r2SCAN+rVV10 run on hydroxylated monoclinic ZrO2(-111) surface (4.5 bridging OH/nm²), surface Zr atom (bonded to 6 O, and to Cl of the adsorbate; 1.5 Å below the adsorbate-free surface's top heavy atom; one of 2 alike) beside intact adsorbed HfCp2Cl2, at a coverage of 0.75/nm² (remark: partly dissociated, with a bond stretched by over 18%; at best metastable, as a reacted form is lower; a bond of the surface opens) finished: minimum Zr–O bond length = 2.05 Å, largest bond length d(Zr–O) = 2.30 Å, bond length between surface Zr and adsorbate Cl = 2.78 Å